Computed values

Crystal  Case  Theory  Remark  Result
amorphous WO3 with 4.1 OH per nm² (a model of tungsten's native oxide)  reaction [C4H10O3P]* + Ru(tmm)(CO)3 → [C4H10O3P]Ru(tmm)(CO)2* + CO (Ru(tmm)(CO)3 = tricarbonyl(trimethylenemethane)ruthenium) at a full inhibitor layer of butylphosphonic acid (bound by BuPO3H2 + OH* → PC4H10O3* + H2O; 1.4 per nm²), less one molecule per cell,, 1.46 nm² cell  r²SCAN+rVV10  not checked against measurements; one patch of a glass that a learned potential made  E(adsorbed products) − E(separated reactants) 1.12 eV; E(separated products) − E(separated reactants) 1.36 eV
cyclo[CH(SiCl2)CHCHCHCH](a) → cyclo[CH(SiCl)CHCHCHCH](a) + Cl(a) step on a CoSi2(111) slab with Si termination  -  rev-vdW-DF2  not checked against measurements  reaction energy E_rxn, non-interacting separate adsorbates 0.08 eV
the reaction Hf(N(CH3)2)2* → Hf(N(CH3)2)* + N(CH3)2* on Si-terminated HfSi(210) (axes b < c < a)  -  rev-vdW-DF2  this method puts whole depositions too far uphill  reaction energy E_rxn, non-interacting separate adsorbates 1.06 eV
the reaction BHI* → BH* + I* on Mo(321)  -  rev-vdW-DF2  not checked against measurements  reaction energy E_rxn, non-interacting separate adsorbates -1.57 eV